Computed values

| Crystal | Symmetry | Functional | Result |
|---|---|---|---|
| GaBaNaSe₃ | Pnma | r2SCAN+rVV10 | hole mass (along c) 0.21 m_e; hole mass (along b) 3.0 m_e |
| MnMg₂SrSe₄ | Cmcm | r2SCAN shifted to the HSE06 gap | refractive index at long wavelengths 2.40; electronic permittivity 5.75; refractive index at 589 nm 2.55; birefringence at long wavelengths 0.017; birefringence at 589 nm 0.023; Abbe number 12 |
| SrLaAl4 | F-43m | r²SCAN | mean Bader charge (Sr) 1.18 e; mean Bader charge (La) 1.12 e; mean Bader charge (Al) -0.57 e |
| CuFeHf₂ | Fm3̄m | r2SCAN with spin–orbit coupling | orbital moments (spins along a, Hf) -0.028 μB; orbital moments (spins along a, Fe) 0.026 μB; orbital moments (spins along a, Cu) 0.007 μB |